Relaxed structures from a DFT study of MoF5 adsorbed on Si-terminated tetragonal MoSi2(112) precovered with 5.6 I per nm²

They can include metastable forms and reference structures, such as a clean host or a free molecule. Learned potentials proposed many of the starting structures, and made any amorphous part.

A slab (F5I7Mo25Si60, net moment 1.6 μB), relaxed in rev-vdW-DF2 with the first 48 atoms held:
97
Lattice="12.8556 0 0 -3.222 9.6417 0 0 0 27.5" pbc="T T F"
Si 3.178 3.18 6
Si 9.606 3.18 6
Si -0.039 6.394 6
Si 6.389 6.394 6
Si 3.172 9.608 6
Si 9.6 9.608 6
Si 5.609 2.397 6.673
Si 12.036 2.397 6.673
Si 2.392 5.611 6.673
Si 8.82 5.611 6.673
Si -0.825 8.825 6.673
Si 5.603 8.825 6.673
Mo 1.581 1.583 7.321
Mo 8.009 1.583 7.321
Mo 4.793 4.797 7.321
Mo 11.22 4.797 7.321
Mo 1.576 8.011 7.321
Mo 8.004 8.011 7.321
Si 3.982 0.769 7.968
Si 10.41 0.769 7.968
Si 0.765 3.983 7.968
Si 7.193 3.983 7.968
Si 3.977 7.197 7.968
Si 10.404 7.197 7.968
Si 3.196 3.199 8.641
Si 9.624 3.199 8.641
Si -0.02 6.413 8.641
Si 6.407 6.413 8.641
Si 3.191 9.627 8.641
Si 9.619 9.627 8.641
Mo 5.597 2.385 9.289
Mo 12.024 2.385 9.289
Mo 2.38 5.599 9.289
Mo 8.808 5.599 9.289
Mo -0.836 8.813 9.289
Mo 5.591 8.813 9.289
Si 1.57 1.571 9.937
Si 7.997 1.571 9.937
Si 4.781 4.785 9.937
Si 11.209 4.785 9.937
Si 1.564 7.999 9.937
Si 7.992 7.999 9.937
Si 4 0.787 10.609
Si 10.428 0.787 10.609
Si 0.784 4.001 10.609
Si 7.212 4.001 10.609
Si 3.995 7.215 10.609
Si 10.423 7.215 10.609
Mo 6.393 6.416 11.246
Mo 3.176 3.171 11.269
Mo 9.643 3.182 11.286
Mo -0.027 6.403 11.253
Mo 3.2 9.62 11.278
Mo 9.606 9.63 11.271
Si 11.988 2.427 11.85
Si 5.623 2.397 11.878
Si 2.391 5.556 11.907
Si 8.797 5.616 11.88
Si -0.912 8.848 11.908
Si 5.589 8.822 11.867
Si -1.601 4.796 12.525
Si 8.066 8.018 12.539
Si 1.65 8.064 12.479
Si 1.752 1.563 12.612
Si 4.76 4.82 12.7
Si 8.043 1.565 12.753
Mo 7.215 4.011 13.085
Mo 10.458 0.697 13.232
Mo 4.069 0.763 13.205
Mo 10.404 7.175 13.206
Mo 3.981 7.258 13.229
Mo 0.755 4.074 13.277
Si 9.504 3.391 13.841
Si 3.468 3.113 13.863
Si 3.229 9.625 13.885
Si -0.146 1.74 13.999
Si -0.211 7.959 14.045
Si 6.24 6.087 14.134
Si 1.715 6.323 14.236
Si 6.095 8.437 14.322
Si 5.948 2.33 14.504
Si 8.743 5.683 14.535
Si 9.358 9.085 14.495
Si -0.869 5.609 14.637
F 5.475 5.784 15.659
I 3.304 0.006 15.895
I 10.079 1.943 15.857
I 1.923 3.462 15.893
F 1.989 6.582 15.957
Mo 3.942 7.421 15.967
F 5.783 8.443 16.081
F 3.069 8.928 16.679
I 5.765 2.512 16.992
I 8.363 5.402 16.996
I -0.84 5.526 17.139
I 9.226 9.144 17.057
F 4.062 6.413 17.561

A slab (F5I7Mo25Si60, net moment 2 μB), relaxed in rev-vdW-DF2 with the first 48 atoms held:
97
Lattice="12.8556 0 0 -3.222 9.6417 0 0 0 27.5" pbc="T T F"
Si 3.178 3.18 6
Si 9.606 3.18 6
Si -0.039 6.394 6
Si 6.389 6.394 6
Si 3.172 9.608 6
Si 9.6 9.608 6
Si 5.609 2.397 6.673
Si 12.036 2.397 6.673
Si 2.392 5.611 6.673
Si 8.82 5.611 6.673
Si -0.825 8.825 6.673
Si 5.603 8.825 6.673
Mo 1.581 1.583 7.321
Mo 8.009 1.583 7.321
Mo 4.793 4.797 7.321
Mo 11.22 4.797 7.321
Mo 1.576 8.011 7.321
Mo 8.004 8.011 7.321
Si 3.982 0.769 7.968
Si 10.41 0.769 7.968
Si 0.765 3.983 7.968
Si 7.193 3.983 7.968
Si 3.977 7.197 7.968
Si 10.404 7.197 7.968
Si 3.196 3.199 8.641
Si 9.624 3.199 8.641
Si -0.02 6.413 8.641
Si 6.407 6.413 8.641
Si 3.191 9.627 8.641
Si 9.619 9.627 8.641
Mo 5.597 2.385 9.289
Mo 12.024 2.385 9.289
Mo 2.38 5.599 9.289
Mo 8.808 5.599 9.289
Mo -0.836 8.813 9.289
Mo 5.591 8.813 9.289
Si 1.57 1.571 9.937
Si 7.997 1.571 9.937
Si 4.781 4.785 9.937
Si 11.209 4.785 9.937
Si 1.564 7.999 9.937
Si 7.992 7.999 9.937
Si 4 0.787 10.609
Si 10.428 0.787 10.609
Si 0.784 4.001 10.609
Si 7.212 4.001 10.609
Si 3.995 7.215 10.609
Si 10.423 7.215 10.609
Mo -0.031 6.391 11.246
Mo 9.601 9.627 11.233
Mo 3.188 3.187 11.271
Mo 9.632 3.167 11.269
Mo 6.397 6.415 11.251
Mo 3.186 9.603 11.284
Si 5.631 2.389 11.875
Si 11.983 2.442 11.873
Si 2.338 5.619 11.874
Si 8.821 5.607 11.881
Si -0.907 8.837 11.856
Si 5.598 8.822 11.859
Si 8.07 8.025 12.543
Si 1.75 1.535 12.566
Si 4.846 4.815 12.638
Si 8.045 1.55 12.714
Si -1.592 4.806 12.728
Si 1.658 7.966 12.659
Mo 7.232 4.003 13.081
Mo 10.47 0.711 13.25
Mo 4.074 0.832 13.225
Mo 4.025 7.219 13.223
Mo 10.407 7.198 13.169
Mo 0.827 4.04 13.26
Si 3.323 3.156 13.82
Si 9.546 3.355 13.825
Si 3.247 9.565 13.878
Si -0.082 1.597 13.97
Si 6.359 6.122 14.126
Si -0.308 8.286 14.076
Si 6.023 8.467 14.319
Si 2.732 5.41 14.363
Si 6.033 2.265 14.485
Si 8.882 5.619 14.532
Si -0.295 6.025 14.464
Si 9.308 8.973 14.547
F 5.699 5.772 15.705
I 9.848 1.852 15.844
I 3.222 0.283 15.948
I 0.581 3.028 16.003
F 2.686 5.52 16.105
Mo 4.045 7.182 16.131
F 5.638 8.557 16.063
F 2.743 8.401 16.699
I 5.867 2.491 16.978
I 8.704 5.247 17.005
I -0.451 6.264 17.017
I 9.06 9 17.067
F 4.606 6.473 17.782

A slab (F5I7Mo25Si60, net moment 1.7 μB), relaxed in rev-vdW-DF2 with the first 48 atoms held:
97
Lattice="12.8556 0 0 -3.222 9.6417 0 0 0 27.5" pbc="T T F"
Si 3.178 3.18 6
Si 9.606 3.18 6
Si -0.039 6.394 6
Si 6.389 6.394 6
Si 3.172 9.608 6
Si 9.6 9.608 6
Si 5.609 2.397 6.673
Si 12.036 2.397 6.673
Si 2.392 5.611 6.673
Si 8.82 5.611 6.673
Si -0.825 8.825 6.673
Si 5.603 8.825 6.673
Mo 1.581 1.583 7.321
Mo 8.009 1.583 7.321
Mo 4.793 4.797 7.321
Mo 11.22 4.797 7.321
Mo 1.576 8.011 7.321
Mo 8.004 8.011 7.321
Si 3.982 0.769 7.968
Si 10.41 0.769 7.968
Si 0.765 3.983 7.968
Si 7.193 3.983 7.968
Si 3.977 7.197 7.968
Si 10.404 7.197 7.968
Si 3.196 3.199 8.641
Si 9.624 3.199 8.641
Si -0.02 6.413 8.641
Si 6.407 6.413 8.641
Si 3.191 9.627 8.641
Si 9.619 9.627 8.641
Mo 5.597 2.385 9.289
Mo 12.024 2.385 9.289
Mo 2.38 5.599 9.289
Mo 8.808 5.599 9.289
Mo -0.836 8.813 9.289
Mo 5.591 8.813 9.289
Si 1.57 1.571 9.937
Si 7.997 1.571 9.937
Si 4.781 4.785 9.937
Si 11.209 4.785 9.937
Si 1.564 7.999 9.937
Si 7.992 7.999 9.937
Si 4 0.787 10.609
Si 10.428 0.787 10.609
Si 0.784 4.001 10.609
Si 7.212 4.001 10.609
Si 3.995 7.215 10.609
Si 10.423 7.215 10.609
Mo 9.641 3.207 11.249
Mo 6.396 6.404 11.247
Mo 3.169 3.182 11.303
Mo -0.028 6.415 11.275
Mo 3.191 9.617 11.274
Mo 9.615 9.604 11.279
Si -0.793 2.4 11.881
Si 5.617 2.397 11.874
Si 2.402 5.553 11.911
Si 8.802 5.611 11.88
Si 5.599 8.819 11.859
Si -0.908 8.886 11.88
Si 11.242 4.816 12.511
Si 1.696 8.043 12.471
Si 8.059 7.986 12.607
Si 8.028 1.568 12.694
Si 4.8 4.845 12.708
Si 1.612 1.613 12.811
Mo 10.424 0.784 13.08
Mo 7.24 3.994 13.09
Mo 4.048 0.751 13.198
Mo 4.018 7.274 13.23
Mo 0.704 4.062 13.315
Mo 10.426 7.114 13.316
Si 9.562 3.118 13.811
Si 12.754 0.276 13.855
Si 3.584 3.101 13.868
Si 3.23 9.634 13.879
Si -0.129 8 13.99
Si 6.33 6.168 14.097
Si 1.832 6.304 14.271
Si 6.19 8.548 14.344
Si 5.992 2.321 14.521
Si 11.794 2.518 14.541
Si 8.853 5.399 14.52
Si -0.709 5.701 14.671
F 5.624 5.858 15.661
I 9.663 8.332 15.825
I 3.459 0.002 15.921
I 2.034 3.483 15.851
F 2.145 6.608 15.975
Mo 4.09 7.471 15.991
F 5.913 8.537 16.105
F 3.208 8.966 16.713
I 11.507 2.037 17.01
I 5.776 2.532 17.007
I 8.559 5.144 17.008
I -0.615 5.833 17.179
F 4.226 6.466 17.585

A slab (F5I7Mo25Si60, net moment 1.6 μB), relaxed in rev-vdW-DF2 with the first 48 atoms held:
97
Lattice="12.8556 0 0 -3.222 9.6417 0 0 0 27.5" pbc="T T F"
Si 3.178 3.18 6
Si 9.606 3.18 6
Si -0.039 6.394 6
Si 6.389 6.394 6
Si 3.172 9.608 6
Si 9.6 9.608 6
Si 5.609 2.397 6.673
Si 12.036 2.397 6.673
Si 2.392 5.611 6.673
Si 8.82 5.611 6.673
Si -0.825 8.825 6.673
Si 5.603 8.825 6.673
Mo 1.581 1.583 7.321
Mo 8.009 1.583 7.321
Mo 4.793 4.797 7.321
Mo 11.22 4.797 7.321
Mo 1.576 8.011 7.321
Mo 8.004 8.011 7.321
Si 3.982 0.769 7.968
Si 10.41 0.769 7.968
Si 0.765 3.983 7.968
Si 7.193 3.983 7.968
Si 3.977 7.197 7.968
Si 10.404 7.197 7.968
Si 3.196 3.199 8.641
Si 9.624 3.199 8.641
Si -0.02 6.413 8.641
Si 6.407 6.413 8.641
Si 3.191 9.627 8.641
Si 9.619 9.627 8.641
Mo 5.597 2.385 9.289
Mo 12.024 2.385 9.289
Mo 2.38 5.599 9.289
Mo 8.808 5.599 9.289
Mo -0.836 8.813 9.289
Mo 5.591 8.813 9.289
Si 1.57 1.571 9.937
Si 7.997 1.571 9.937
Si 4.781 4.785 9.937
Si 11.209 4.785 9.937
Si 1.564 7.999 9.937
Si 7.992 7.999 9.937
Si 4 0.787 10.609
Si 10.428 0.787 10.609
Si 0.784 4.001 10.609
Si 7.212 4.001 10.609
Si 3.995 7.215 10.609
Si 10.423 7.215 10.609
Mo -0.013 6.407 11.243
Mo 3.208 3.201 11.251
Mo 9.624 3.18 11.259
Mo 6.391 6.416 11.25
Mo 3.192 9.603 11.264
Mo 9.601 9.62 11.266
Si 2.389 5.618 11.846
Si 5.634 2.399 11.876
Si 12.026 2.394 11.857
Si 8.791 5.613 11.898
Si -0.803 8.819 11.857
Si 5.539 8.875 11.874
Si 4.832 4.824 12.605
Si 8.153 7.957 12.603
Si 1.596 1.566 12.732
Si 11.241 4.79 12.739
Si 1.572 7.982 12.708
Si 8.019 1.581 12.796
Mo 4 0.787 13.097
Mo 0.803 3.995 13.103
Mo -2.373 7.213 13.132
Mo 10.481 0.837 13.245
Mo 7.222 4.014 13.176
Mo 3.993 7.142 13.272
Si 6.304 0.1 13.837
Si 3.239 3.103 13.816
Si 9.641 3.157 13.823
Si 0.012 6.352 13.844
Si -3.169 9.546 13.855
Si 6.285 8.095 14.005
Si -0.461 2.299 14.408
Si 2.52 5.368 14.392
Si 5.683 2.411 14.521
Si 9.176 5.451 14.492
Si -0.642 8.765 14.461
Si 6.077 5.816 14.562
I 3.25 8.226 15.865
I 9.88 0.104 15.992
F 2.434 5.193 16.084
F -0.044 5.634 16.637
I -0.726 8.938 16.947
I 5.756 2.067 17
I -0.293 2.353 17.026
I 9.469 5.368 16.965
I 5.67 5.816 17.044
Mo 1.097 4.787 17.855
F 2.525 3.644 18.17
F 1.885 6.376 18.507
F 0.039 4.646 19.374

A slab (F5I7Mo25Si60, net moment 0.9 μB), relaxed in rev-vdW-DF2 with the first 48 atoms held:
97
Lattice="12.8556 0 0 -3.222 9.6417 0 0 0 27.5" pbc="T T F"
Si 3.178 3.18 6
Si 9.606 3.18 6
Si -0.039 6.394 6
Si 6.389 6.394 6
Si 3.172 9.608 6
Si 9.6 9.608 6
Si 5.609 2.397 6.673
Si 12.036 2.397 6.673
Si 2.392 5.611 6.673
Si 8.82 5.611 6.673
Si -0.825 8.825 6.673
Si 5.603 8.825 6.673
Mo 1.581 1.583 7.321
Mo 8.009 1.583 7.321
Mo 4.793 4.797 7.321
Mo 11.22 4.797 7.321
Mo 1.576 8.011 7.321
Mo 8.004 8.011 7.321
Si 3.982 0.769 7.968
Si 10.41 0.769 7.968
Si 0.765 3.983 7.968
Si 7.193 3.983 7.968
Si 3.977 7.197 7.968
Si 10.404 7.197 7.968
Si 3.196 3.199 8.641
Si 9.624 3.199 8.641
Si -0.02 6.413 8.641
Si 6.407 6.413 8.641
Si 3.191 9.627 8.641
Si 9.619 9.627 8.641
Mo 5.597 2.385 9.289
Mo 12.024 2.385 9.289
Mo 2.38 5.599 9.289
Mo 8.808 5.599 9.289
Mo -0.836 8.813 9.289
Mo 5.591 8.813 9.289
Si 1.57 1.571 9.937
Si 7.997 1.571 9.937
Si 4.781 4.785 9.937
Si 11.209 4.785 9.937
Si 1.564 7.999 9.937
Si 7.992 7.999 9.937
Si 4 0.787 10.609
Si 10.428 0.787 10.609
Si 0.784 4.001 10.609
Si 7.212 4.001 10.609
Si 3.995 7.215 10.609
Si 10.423 7.215 10.609
Mo 3.189 9.628 11.248
Mo 9.615 9.621 11.24
Mo 3.199 3.204 11.266
Mo 9.627 3.202 11.264
Mo -0.026 6.402 11.26
Mo 6.413 6.401 11.287
Si 5.612 2.41 11.87
Si 12.045 2.394 11.872
Si 2.394 5.609 11.852
Si -0.825 8.838 11.86
Si 5.612 8.84 11.861
Si 8.81 5.602 11.98
Si -1.573 4.774 12.595
Si 7.997 1.588 12.698
Si 1.55 8.005 12.733
Si 8.048 8.041 12.729
Si 1.583 1.566 12.756
Si 4.787 4.793 12.759
Mo 4.009 0.79 13.124
Mo 10.438 0.821 13.127
Mo -2.376 7.229 13.14
Mo 3.961 7.236 13.109
Mo 7.2 3.941 13.176
Mo 0.804 3.997 13.155
Si 6.25 6.689 13.801
Si 9.635 9.542 13.844
Si 3.148 9.569 13.825
Si 3.201 3.14 13.867
Si 9.605 3.148 13.86
Si -0.015 6.353 13.858
Si 2.495 5.593 14.413
Si -0.572 2.224 14.483
Si 5.725 2.273 14.476
Si -0.631 8.776 14.469
Si 5.503 9.074 14.491
Si 9.979 5.398 14.727
I 7.095 5.325 15.752
I 12.291 1.681 16.92
I -0.507 8.88 16.946
I 5.82 2.057 16.962
I 2.641 6.121 16.952
I 5.644 8.944 16.98
I 10.769 5.196 17.073
F 2.504 2.971 17.509
Mo 2.445 4.008 19.033
F 0.555 4.083 18.999
F 4.331 3.998 19.179
F 2.432 5.566 20.015
F 2.354 2.626 20.268

A slab (F5I7Mo25Si60, net moment 1 μB), relaxed in rev-vdW-DF2 with the first 48 atoms held:
97
Lattice="12.8556 0 0 -3.222 9.6417 0 0 0 27.5" pbc="T T F"
Si 3.178 3.18 6
Si 9.606 3.18 6
Si -0.039 6.394 6
Si 6.389 6.394 6
Si 3.172 9.608 6
Si 9.6 9.608 6
Si 5.609 2.397 6.672
Si 12.036 2.397 6.672
Si 2.392 5.611 6.672
Si 8.82 5.611 6.672
Si -0.825 8.824 6.672
Si 5.603 8.824 6.672
Mo 1.581 1.583 7.32
Mo 8.009 1.583 7.32
Mo 4.793 4.797 7.32
Mo 11.22 4.797 7.32
Mo 1.576 8.01 7.32
Mo 8.004 8.01 7.32
Si 3.982 0.769 7.968
Si 10.41 0.769 7.968
Si 0.765 3.983 7.968
Si 7.193 3.983 7.968
Si 3.977 7.197 7.968
Si 10.404 7.197 7.968
Si 3.196 3.199 8.641
Si 9.624 3.199 8.641
Si -0.02 6.413 8.641
Si 6.407 6.413 8.641
Si 3.191 9.627 8.641
Si 9.619 9.627 8.641
Mo 5.597 2.385 9.289
Mo 12.024 2.385 9.289
Mo 2.38 5.599 9.289
Mo 8.808 5.599 9.289
Mo -0.836 8.813 9.289
Mo 5.591 8.813 9.289
Si 1.57 1.571 9.937
Si 7.997 1.571 9.937
Si 4.781 4.785 9.937
Si 11.209 4.785 9.937
Si 1.564 7.999 9.937
Si 7.992 7.999 9.937
Si 4 0.787 10.609
Si 10.428 0.787 10.609
Si 0.784 4.001 10.609
Si 7.212 4.001 10.609
Si 3.995 7.215 10.609
Si 10.423 7.215 10.609
Mo 3.187 9.618 11.242
Mo 3.198 3.201 11.272
Mo 9.627 3.204 11.251
Mo -0.013 6.403 11.288
Mo 6.399 6.405 11.255
Mo 9.618 9.63 11.251
Si 5.613 2.395 11.872
Si 12.04 2.412 11.869
Si 8.827 5.61 11.863
Si -0.818 8.844 11.869
Si 5.603 8.836 11.855
Si 2.38 5.602 11.983
Si 4.859 4.772 12.601
Si 1.567 1.591 12.697
Si 1.623 8.043 12.714
Si 7.979 8.005 12.739
Si 8.007 1.561 12.751
Si 11.208 4.796 12.767
Mo 4.015 0.818 13.14
Mo 10.433 0.793 13.115
Mo 7.239 4.001 13.134
Mo 4.054 7.229 13.15
Mo 10.387 7.24 13.111
Mo 0.771 3.944 13.179
Si 9.607 3.151 13.839
Si -0.181 6.702 13.793
Si 3.211 9.537 13.846
Si 9.568 9.589 13.834
Si 3.165 3.122 13.882
Si 6.423 6.345 13.851
Si 5.922 2.22 14.474
Si 12.074 2.328 14.482
Si 8.917 5.621 14.474
Si 5.827 8.755 14.456
Si -0.946 9.091 14.506
Si 3.436 5.386 14.679
I 0.691 5.351 15.74
I 6.224 1.842 16.914
I 6.072 8.795 16.928
I 11.931 2.219 16.975
I 9.006 5.554 16.963
I -0.858 8.94 16.99
I 4.421 5.338 17.122
F 2.504 2.812 17.22
F 1.279 4.765 18.581
Mo 2.756 3.596 18.884
F 4.208 2.469 19.308
F 1.624 2.451 19.809
F 3.405 4.82 20.09

A slab (F5I7Mo25Si60, net moment 1.2 μB), relaxed in rev-vdW-DF2 with the first 48 atoms held:
97
Lattice="12.8556 0 0 -3.222 9.6417 0 0 0 30" pbc="T T F"
Si 3.178 3.18 6
Si 9.606 3.18 6
Si -0.039 6.394 6
Si 6.389 6.394 6
Si 3.172 9.608 6
Si 9.6 9.608 6
Si 5.609 2.397 6.673
Si 12.036 2.397 6.673
Si 2.392 5.611 6.673
Si 8.82 5.611 6.673
Si -0.825 8.825 6.673
Si 5.603 8.825 6.673
Mo 1.581 1.583 7.321
Mo 8.009 1.583 7.321
Mo 4.793 4.797 7.321
Mo 11.22 4.797 7.321
Mo 1.576 8.011 7.321
Mo 8.004 8.011 7.321
Si 3.982 0.769 7.968
Si 10.41 0.769 7.968
Si 0.765 3.983 7.968
Si 7.193 3.983 7.968
Si 3.977 7.197 7.968
Si 10.404 7.197 7.968
Si 3.196 3.199 8.641
Si 9.624 3.199 8.641
Si -0.02 6.413 8.641
Si 6.407 6.413 8.641
Si 3.191 9.627 8.641
Si 9.619 9.627 8.641
Mo 5.597 2.385 9.289
Mo 12.024 2.385 9.289
Mo 2.38 5.599 9.289
Mo 8.808 5.599 9.289
Mo -0.836 8.813 9.289
Mo 5.591 8.813 9.289
Si 1.57 1.571 9.937
Si 7.997 1.571 9.937
Si 4.781 4.785 9.937
Si 11.209 4.785 9.937
Si 1.564 7.999 9.937
Si 7.992 7.999 9.937
Si 4 0.787 10.609
Si 10.428 0.787 10.609
Si 0.784 4.001 10.609
Si 7.212 4.001 10.609
Si 3.995 7.215 10.609
Si 10.423 7.215 10.609
Mo 9.625 9.625 11.243
Mo 3.181 3.21 11.292
Mo 9.629 3.198 11.25
Mo -0.015 6.387 11.264
Mo 6.387 6.409 11.268
Mo 3.202 9.603 11.261
Si 2.348 5.658 11.848
Si 5.617 2.401 11.873
Si 12.029 2.41 11.866
Si 8.837 5.606 11.859
Si -0.798 8.816 11.856
Si 5.604 8.828 11.86
Si 1.565 1.571 12.652
Si 4.883 4.76 12.67
Si 11.215 4.78 12.724
Si 8.014 8.001 12.717
Si 8.04 1.573 12.751
Si 1.599 7.992 12.806
Mo 4.026 0.776 13.122
Mo 10.46 0.787 13.105
Mo 7.25 4.003 13.135
Mo 10.423 7.225 13.105
Mo 0.79 3.964 13.264
Mo 4.055 7.264 13.26
Si -0.125 6.565 13.846
Si 9.636 9.534 13.823
Si 3.209 9.601 13.83
Si 9.651 3.14 13.853
Si 6.485 6.346 13.857
Si 3.155 2.899 13.955
Si 2.937 5.155 14.156
Si 5.968 8.744 14.449
Si -0.635 2.15 14.475
Si 5.922 2.261 14.487
Si 9.001 5.553 14.468
Si -0.797 8.922 14.476
I 0.131 5.081 15.9
I 3.595 6.582 16.116
I 6.002 9.017 16.942
I -0.543 1.802 16.974
I 5.814 2.318 16.974
I 8.95 5.589 16.967
I -0.581 8.871 16.961
F 2.553 3.975 17.952
F 3.393 2.236 19.764
F 0.681 3.93 19.808
Mo 2.515 3.842 19.87
F 3.46 5.418 19.95
F 2.473 3.729 21.757

A slab (F5I7Mo25Si60, net moment 1.1 μB), relaxed in rev-vdW-DF2 with the first 48 atoms held:
97
Lattice="12.8556 0 0 -3.222 9.6417 0 0 0 30" pbc="T T F"
Si 3.178 3.18 6
Si 9.606 3.18 6
Si -0.039 6.394 6
Si 6.389 6.394 6
Si 3.172 9.608 6
Si 9.6 9.608 6
Si 5.609 2.397 6.673
Si 12.036 2.397 6.673
Si 2.392 5.611 6.673
Si 8.82 5.611 6.673
Si -0.825 8.825 6.673
Si 5.603 8.825 6.673
Mo 1.581 1.583 7.321
Mo 8.009 1.583 7.321
Mo 4.793 4.797 7.321
Mo 11.22 4.797 7.321
Mo 1.576 8.011 7.321
Mo 8.004 8.011 7.321
Si 3.982 0.769 7.968
Si 10.41 0.769 7.968
Si 0.765 3.983 7.968
Si 7.193 3.983 7.968
Si 3.977 7.197 7.968
Si 10.404 7.197 7.968
Si 3.196 3.199 8.641
Si 9.624 3.199 8.641
Si -0.02 6.413 8.641
Si 6.407 6.413 8.641
Si 3.191 9.627 8.641
Si 9.619 9.627 8.641
Mo 5.597 2.385 9.289
Mo 12.024 2.385 9.289
Mo 2.38 5.599 9.289
Mo 8.808 5.599 9.289
Mo -0.836 8.813 9.289
Mo 5.591 8.813 9.289
Si 1.57 1.571 9.937
Si 7.997 1.571 9.937
Si 4.781 4.785 9.937
Si 11.209 4.785 9.937
Si 1.564 7.999 9.937
Si 7.992 7.999 9.937
Si 4 0.787 10.609
Si 10.428 0.787 10.609
Si 0.784 4.001 10.609
Si 7.212 4.001 10.609
Si 3.995 7.215 10.609
Si 10.423 7.215 10.609
Mo 3.187 9.62 11.242
Mo 3.198 3.2 11.263
Mo 9.628 3.204 11.252
Mo -0.014 6.403 11.296
Mo 6.401 6.403 11.256
Mo 9.617 9.631 11.25
Si 5.615 2.394 11.875
Si 12.039 2.412 11.872
Si 8.826 5.609 11.865
Si -0.819 8.845 11.868
Si 5.603 8.837 11.858
Si 2.382 5.602 11.986
Si 4.857 4.77 12.593
Si 1.569 1.593 12.698
Si 1.627 8.043 12.719
Si 7.977 8.004 12.734
Si 8.006 1.56 12.753
Si 11.209 4.799 12.767
Mo 4.014 0.822 13.137
Mo 10.432 0.793 13.12
Mo 7.239 3.998 13.138
Mo 4.059 7.227 13.145
Mo 10.381 7.241 13.114
Mo 0.77 3.939 13.179
Si 9.613 3.147 13.838
Si -0.188 6.73 13.807
Si 9.564 9.586 13.829
Si 3.175 3.146 13.864
Si 6.424 6.339 13.855
Si 3.217 9.531 13.851
Si 5.916 2.211 14.489
Si -0.763 2.319 14.492
Si 8.933 5.605 14.479
Si 5.845 8.739 14.466
Si -0.953 9.11 14.503
Si 3.554 5.39 14.72
I 0.669 5.351 15.735
I 6.222 1.777 16.943
I 6.066 8.703 16.939
I 12.012 2.184 16.989
I 9.029 5.5 16.971
I -0.864 9.01 16.993
I 4.265 5.115 17.094
F 8.576 1.549 20.08
F 11.12 2.153 20.32
Mo 9.602 2.179 21.467
F 9.802 3.987 21.675
F 10.423 0.989 22.585
F 8.076 2.208 22.583

A slab (I7Mo24Si60), relaxed in rev-vdW-DF2 with the first 48 atoms held:
91
Lattice="12.8556 0 0 -3.222 9.6417 0 0 0 27.5" pbc="T T F"
Si 3.178 3.18 6
Si 9.606 3.18 6
Si -0.039 6.394 6
Si 6.389 6.394 6
Si 3.172 9.608 6
Si 9.6 9.608 6
Si 5.609 2.397 6.673
Si 12.036 2.397 6.673
Si 2.392 5.611 6.673
Si 8.82 5.611 6.673
Si -0.825 8.825 6.673
Si 5.603 8.825 6.673
Mo 1.581 1.583 7.321
Mo 8.009 1.583 7.321
Mo 4.793 4.797 7.321
Mo 11.22 4.797 7.321
Mo 1.576 8.011 7.321
Mo 8.004 8.011 7.321
Si 3.982 0.769 7.968
Si 10.41 0.769 7.968
Si 0.765 3.983 7.968
Si 7.193 3.983 7.968
Si 3.977 7.197 7.968
Si 10.404 7.197 7.968
Si 3.196 3.199 8.641
Si 9.624 3.199 8.641
Si -0.02 6.413 8.641
Si 6.407 6.413 8.641
Si 3.191 9.627 8.641
Si 9.619 9.627 8.641
Mo 5.597 2.385 9.289
Mo 12.024 2.385 9.289
Mo 2.38 5.599 9.289
Mo 8.808 5.599 9.289
Mo -0.836 8.813 9.289
Mo 5.591 8.813 9.289
Si 1.57 1.571 9.937
Si 7.997 1.571 9.937
Si 4.781 4.785 9.937
Si 11.209 4.785 9.937
Si 1.564 7.999 9.937
Si 7.992 7.999 9.937
Si 4 0.787 10.609
Si 10.428 0.787 10.609
Si 0.784 4.001 10.609
Si 7.212 4.001 10.609
Si 3.995 7.215 10.609
Si 10.423 7.215 10.609
Mo -0.018 6.41 11.242
Mo 3.193 9.602 11.234
Mo 3.213 3.209 11.288
Mo 9.63 3.17 11.252
Mo 6.383 6.417 11.254
Mo 9.597 9.623 11.265
Si 2.372 5.641 11.843
Si 5.629 2.4 11.882
Si 12.03 2.385 11.867
Si 8.795 5.613 11.887
Si -0.808 8.825 11.86
Si 5.552 8.855 11.861
Si 8.118 7.96 12.623
Si 1.598 1.569 12.749
Si 8.033 1.569 12.731
Si 4.875 4.813 12.671
Si 11.228 4.778 12.736
Si 1.558 7.992 12.7
Mo 4.032 0.765 13.127
Mo 0.791 4 13.112
Mo -2.393 7.217 13.112
Mo 7.26 3.992 13.161
Mo 10.471 0.815 13.254
Mo 3.962 7.223 13.263
Si 9.654 3.14 13.815
Si -0.042 6.326 13.842
Si 3.186 9.583 13.774
Si 3.283 3.028 13.888
Si -3.175 9.535 13.856
Si 6.207 8.148 14.067
Si 2.64 5.271 14.26
Si -0.449 2.265 14.449
Si 5.963 2.195 14.507
Si 9.243 5.429 14.479
Si 6.276 5.86 14.523
Si -0.634 8.717 14.457
I 9.732 0.142 16.015
I 2.855 7.13 16.028
I -0.143 2.376 16.93
I 9.836 5.29 16.907
I 5.968 1.73 16.987
I 5.994 5.623 17.007
I -0.716 8.8 16.958
